Computed values

DFT-HSE06 predicts that the (100) face of indium gallium tungsten oxide InGaWO$_{6}$ [P$\bar{4}$2$_{1}$m] (t$_{film}$ = 9.4 Å) has a mean distance to the nearest neighbour of 1.884 Å, a distance between the film's outermost nuclei of 9.204 Å and a shortest distance between two atoms of 1.760 Å.
DFT-r2SCAN gives the (11$\bar{2}$0) face of strontium tin arsenide SrSn$_{2}$As$_{2}$ [R$\bar{3}$m] (t$_{film}$ = 6.3 Å) a mean distance to the nearest neighbour of 2.733 Å, a distance between the film's outermost nuclei of 4.227 Å and a shortest distance between two atoms of 2.642 Å.
DFT-r2SCAN predicts that the (100) face of In$_{2}$Ga$_{2}$BAs$_{5}$ [I$\bar{4}$m2] (t$_{film}$ = 5.9 Å) has a mean distance to the nearest neighbour of 2.390 Å, a distance between the film's outermost nuclei of 4.701 Å and a shortest distance between two atoms of 2.040 Å.
DFT-PBEsol gives the (100) face of magnesium manganese germanide MgMnGe [P4/nmm] (t$_{film}$ = 9.6 Å) a mean distance to the nearest neighbour of 2.530 Å, a distance between the film's outermost nuclei of 7.921 Å and a shortest distance between two atoms of 2.395 Å.
DFT-PBEsol predicts that a (10$\bar{1}$0) thin film of Zr$_{8}$NO$_{2}$ (thickness t ≈ 12 Å (ordered-cell indices), Se substitution at the outermost O sites) has a mean distance to the nearest neighbour of 2.237 Å, a height between the outermost atoms of 11.60 Å and a distance from a replaced site to the nearest atom of the rest of the film of 2.699 Å.
r2SCAN+D3(BJ) predicts that a two-dimensional crystal of W$_{2}$S$_{3}$Te [C2/m] (4 monolayers) has a mean distance to the nearest neighbour of 2.453 Å, a height between the outermost atoms of 23.01 Å and a mean spacing of the layers of 6.423 Å.
r2SCAN+D3(BJ) gives a two-dimensional crystal of Ni$_{2}$AsSe$_{2}$ [P6$_{3}$/mmc] (4 monolayers) a mean distance to the nearest neighbour of 2.372 Å, a height between the outermost atoms of 27.04 Å and a mean spacing of the layers of 7.413 Å.
DFT-HSE06 gives the (010) surface of CuCdAlTe3 [Cm] (4.3 Å film) a mean distance to the nearest neighbour of 2.584 Å, a distance between the film's outermost nuclei of 2.923 Å and a shortest distance between two atoms of 2.536 Å.
DFT-PBEsol gives a (110) thin film of PtAl intermetallic (roughly 9 Å in thickness, outermost Al sites occupied by In) a mean distance to the nearest neighbour of 2.583 Å, a height between the outermost atoms of 7.409 Å and a distance from a replaced site to the nearest atom of the rest of the film of 2.724 Å.
DFT-HSE06 predicts that the (11$\bar{2}$0) face of magnesium nickel oxide Mg$_{2}$NiO$_{3}$ [P$\bar{3}$m1] (t$_{film}$ = 6.0 Å) has a mean distance to the nearest neighbour of 1.984 Å, a distance between the film's outermost nuclei of 4.374 Å and a shortest distance between two atoms of 1.968 Å.
DFT-r2SCAN predicts that the (100) face of magnesium tin phosphide MgSnP [P4/nmm] (t$_{film}$ = 4.4 Å) has a mean distance to the nearest neighbour of 2.454 Å, a distance between the film's outermost nuclei of 2.306 Å and a shortest distance between two atoms of 2.431 Å.
DFT-r2SCAN predicts that the (10-11) surface of Co3Cu2 [R-3m] (4.3 Å film) has a mean distance to the nearest neighbour of 2.386 Å, a distance between the film's outermost nuclei of 3.431 Å and a shortest distance between two atoms of 2.339 Å.